Task: estimate the r2SCAN0 result for layered cesium antimony iodide.
Answer: ΔE$_{f}$ -1.07 eV/atom